Simulation summary

CH2NH2 on Al-terminated Al3Ta(110) was studied in rev-vdW-DF2 (remark: this method missed its lab check), where its formation energy (against CH4(g), NH3(g) and H2(g)) equals 0.31 eV.
the gas-phase protolysis WH2Cp2 + HCOOH → WH2(HCOO)Cp + CpH was studied in ωB97X-D3(BJ), where its reaction entropy at 298 K and 1 bar equals 31.4 J/(mol K) and its zero-point contribution to the reaction enthalpy equals -7.2 kJ/mol.
Within r²SCAN+rVV10//rev-vdW-DF2, MoHCp(CO)3 adsorbed on Mo(110) (remark: the same calculation in rev-vdW-DF2 missed its lab check on binding energies; some starts fell apart, so it may be short-lived) is found to have a harmonic free energy of adsorption at 10 Pa (200 °C) of -4.42 eV, a harmonic free energy of adsorption at 10 Pa (300 °C) of -4.08 eV and a harmonic free energy of adsorption at 10 Pa (400 °C) of -3.74 eV.
Within r²SCAN+rVV10//rev-vdW-DF2, the reaction CH3CHCH* → CH2CHCH* + H* on Ni-terminated δ-Ni2Si(100) (axes b < a < c) (remark: the same calculation in rev-vdW-DF2 missed its lab check) is found to have an activation barrier from the adsorbed reactant of 0.76 eV.
Within HSE06 on r²SCAN+rVV10 geometries, charge-compensated Ga/Sc co-doped polar orthorhombic ZrO2 (Pca2_1) with Ga on 6.25% and Sc on 6.25% of cation sites and vacancies on 3.12% of O sites (no applied stress, one quasirandom Zr28Ga2Sc2O62 supercell, lowest-energy route found for polarity inversion of 32 f.u., path unconstrained) (remark: not checked against measurements; the polar phase is strongly distorted) is found to have a switching barrier of 46.0 meV per formula unit.
Within r2SCAN, P substituting for Al at the Σ3 (111)[1-10] symmetric tilt grain boundary in RuAl with the CsCl structure (one impurity atom per 0.62 nm²) (remark: not checked against measurements) is found to have a segregation energy from a substitutional site in bulk RuAl (negative if bound) (most stable site) of -0.14 eV.
gaseous NiHCl3 was studied in ωB97M-V//ωB97X-D3(BJ) (remark: a species has a lower, rearranged form), where its ground-state spin multiplicity equals 3.
An O atom (bonded to 3 In at 2.03 to 2.15 Å) in amorphous mixed oxide of indium, gallium and zinc in the atomic proportions 3:1:1 (non-defective cell, melt-quench realization 4) was studied in LAK on r²SCAN geometries (remark: such values missed their lab check; a learned potential made the glass), where its quadrupole coupling C_Q of ¹⁷O equals 4.99 MHz.
Lu5Ge3C [P63/mcm] (r2SCAN structure) was studied in r²SCAN with spin–orbit coupling + Boltzmann transport with a constant relaxation time (remark: the same calculation in r2SCAN missed its lab check on Hall coefficients for a constant mean free path; so anisotropic that a polycrystal's value can lie far from the mean), where its ordinary weak-field Hall coefficient at 295 K (negative if electron-like) (field along a) equals 10.9 ×10⁻¹⁰ m³/C, its ordinary weak-field Hall coefficient at 295 K (negative if electron-like) (field along c) equals -8.89 ×10⁻¹⁰ m³/C and its ordinary weak-field Hall coefficient at 295 K (negative if electron-like) (averaged over directions) equals 4.30 ×10⁻¹⁰ m³/C.
an unsupported 4-cation-layer (101) slab cleaved from ferroelectric o-HfO2 (Pca21) (3 adsorbed H2O per face in a 36 Å² cell, negative face given 1 H⁺ taken from the positive face, polar direction c) was studied in one-shot HSE06 on r²SCAN+rVV10 orbitals and geometries (remark: not checked against measurements), where its surface energy (mean of both faces, relative to the crystal and free H2O at 0 K) equals 0.0 J/m2, its energy relative to the bulk monoclinic (P21/c) phase and free H2O at 0 K equals 53.4 meV per cation, its energy of the crystal that it was cut from relative to the bulk monoclinic (P21/c) phase equals 71.9 meV per cation and its energy change from the bare film (per cell, taking up H2O, negative if favorable) equals -8.292 eV.
Within HSE06, H_i near the a-HfO2/a-In3GaZn2O8 interface (within amorphous In3GaZn2O8, 6.3 Å off interface 1, attached to 1 O in charge state q = +1, to 2 In in charge state q = -1) (remark: one site in one model; this method missed its lab check) is found to have an isotropic H-1 hyperfine coupling of the atom with the most spin (charge state 0) of 1152.2 MHz.
Within PBEsol, TiO2:B (rutile, 2 B_Ti + 1 V_O in 16 f.u.) (most stable arrangement identified, P1 cell fully relaxed at 0 GPa) (remark: not checked against measurements) is found to have a lowest zone-center optical phonon (47-atom cell, no LO-TO splitting) of 80 cm-1 and a highest zone-center optical phonon (47-atom cell, no LO-TO splitting) of 1180 cm-1.
Within LDA, Mn on the Al site at the (101)[010] symmetric tilt grain boundary of θ-CuAl2 (solute concentration per unit boundary area: 1.08 nm⁻²) (remark: a lower structure of the clean boundary exists) is found to have a magnetic moment of the Mn solute of 3.29 μB.
H_i near the a-HfO2/a-In2O3 interface (within amorphous HfO2, 0.5 Å off interface 2, attached to 1 O in charge state q = +1, to 2 In in charge state q = -1) was studied in TASK (remark: one site in one model; one charge is only metastable; its depth differs with its charge; the same calculation in HSE06 missed its lab check), where its transition level above valence band of amorphous In2O3 (+1/0) equals 4.99 eV and its transition level above valence band of amorphous In2O3 (+1/-1) equals 2.89 eV.
an isolated Ti atom on TiN(111) capped with a complete layer of O on the lattice sites of the next N layer was studied in RPBE (remark: the same calculation in r2SCAN+rVV10 missed its lab check on metal adatoms; an idealized termination), where its adsorption energy from the free atom (negative if bound) equals -5.132 eV.
an isolated slab with 5 metal-atom layers built from bulk P21/c ZrO2 in the (-111) orientation (1 HCl adsorbed on each surface per 44 Å² cell) was studied in r²SCAN+rVV10 (remark: not checked against measurements; sensitive to the arrangement of H; the k-mesh can miss a band edge), where its electron affinity (from the bulk band edge, mean of both faces) equals 3.21 eV.